DFT results

| crystal | case | theory | remark | ΔE_uptake of the ligand [eV] |
|---|---|---|---|---|
| fluorinated m-HfO2(-111) with 18.3 F/nm² | reaction Hf* + CH3CN(g) → Hf(CH3CN)* at a top Hf atom (originally bonded to 6 F; already out on the surface, 6.3 Å from its lattice site), with surface reconstruction, 1.31 nm² surface cell | r²SCAN+rVV10 | not checked against measurements; the surface has many rebuilt forms, and lower ones may exist; the surface is metastable, as it has a lower form | -1.37 |